Calculated properties

osmium [P63/mmc], interstitial carbon (C_i), most favorable position, C 6-fold coordinated by Os by r2SCAN => shortest C-Os distance 2.03 Å, distance of C from the nearest ideal Os site 1.92 Å